Task: estimate the r²SCAN+rVV10 result for Sn6Ge7Te10S3 in R3, rhombohedral.
Answer: bulk modulus 34 GPa

Task: estimate the r²SCAN result for InMg in P4/mmm, tetragonal.
Answer: net moment 0.00 μB/atom

Q: What does r²SCAN give for GdTaRu2 in Fm-3m?
A: The volume is 17.5 Å³/atom.

Task: estimate the r²SCAN result for ScC in Pmmn.
Answer: logarithmic mean energy of the phonons that couple in r2SCAN 35.2 meV, London penetration depth without defects in r2SCAN 93 nm, coherence length without defects in r2SCAN 60 nm, spread of the superconducting gap over the Fermi surface in r2SCAN 71 % and product of λ and the phonons' mean square energy in r2SCAN 1062 meV²